a-InGaZnO4 (cooling rate 270 K/ps), Zn atom (bonded to 3 O at 1.88 to 1.94 Å), quenched structure 6, no defects by LAK on r2SCAN geometries (remark: such values missed their lab check; a learned potential made the glass) => ⁶⁷Zn quadrupole coupling C_Q (eQV_zz/h) 49.3 MHz